Simulation summary

crystal; space group; theory; result
Pd8CuAuIn6; I4/mmm; GGA-PBEsol; "DOS within ~0.4 eV of EF 0.351 states/eV per atom; alloy formation enthalpy from the P4/mmm parent compounds Pd₄CuIn₃ and Pd₄AuIn₃ 6.953 meV/atom"
GeSiSn; P3̄m1, no. 164; r²SCAN+SOC; DOS within ~0.4 eV of EF 0.208 states/eV per atom